Crystal, Case, Method, Remark, "log10 of the net rate per site in s⁻¹ at 150 °C, ignoring competing reactions", "log10 of the net rate per site in s⁻¹ at 250 °C, ignoring competing reactions", "log10 of the net rate per site in s⁻¹ at 350 °C, ignoring competing reactions", "log10 of the net rate per site in s⁻¹ at 450 °C, ignoring competing reactions"
methylated amorphous SiO2 with 2.8 Si-CH3/nm² and 1.4 OH/nm² (model of SiOCH), "reaction O-H* + Mo(C6H6)2 → O-Mo(C6H6)(C6H6·H)*, 1.45 nm² cell, gas at 10 Pa", transition-state theory on HSE06-D3(BJ)//r2SCAN+rVV10, "r2SCAN+rVV10 missed its lab check on sticking probabilities; a lower path may exist; a structure isn't fully relaxed; one patch of a glass that a learned potential made; the product can fall back, so it assumes a further step that takes 1 s; the slab may have a lower form", -10.4, -11.0, -11.4, -11.7